DFT results

r2SCAN+rVV10 on rescaled r2SCAN geometries run on Re [P63/mmc, hexagonal], F bound to a monovacancy, equilibrium vacancies, 1 bar HF + 1 bar H2, compound formation excluded (remark: not checked against measurements) finished: log10 of the fluorine solubility (atoms per host atom) at 100 °C = -62.1, log10 of the fluorine solubility (atoms per host atom) at 400 °C = -36.3, log10 of the fluorine solubility (atoms per host atom) at 800 °C = -24.3
r2SCAN+rVV10 on rescaled r2SCAN geometries run on MoN [Pnma], interstitial F, under 1 bar each of HF and H2, if no compound forms (remark: not checked against measurements; the defect's cell may have distorted, which slightly raises its energy) finished: log10 of the fluorine solubility (atoms per host atom) at 100 °C = -63.3, log10 of the fluorine solubility (atoms per host atom) at 400 °C = -37.5, log10 of the fluorine solubility (atoms per host atom) at 800 °C = -25.4
r2SCAN+rVV10 on rescaled r2SCAN geometries run on V [Im-3m, cubic], interstitial F, in equilibrium with F2 at 1 bar, compound phases excluded (remark: not checked against measurements; run without spin, though r2SCAN would give the crystal moments; beyond the dilute limit, so only a formal value) finished: log10 of the fluorine solubility (atoms per host atom) at 100 °C = 30.7, log10 of the fluorine solubility (atoms per host atom) at 400 °C = 15.3, log10 of the fluorine solubility (atoms per host atom) at 800 °C = 8.2
r2SCAN+rVV10 on rescaled r2SCAN geometries run on niobium carbide (NbC) [Fm-3m, cubic], interstitial F, host C forced off its site and replaced there by F, exposed to 1 bar HF + 1 bar H2, compound formation suppressed (remark: not checked against measurements; the defect's cell may have distorted, which slightly raises its energy) finished: log10 of the fluorine solubility (atoms per host atom) at 100 °C = -57.5, log10 of the fluorine solubility (atoms per host atom) at 400 °C = -33.3, log10 of the fluorine solubility (atoms per host atom) at 800 °C = -21.9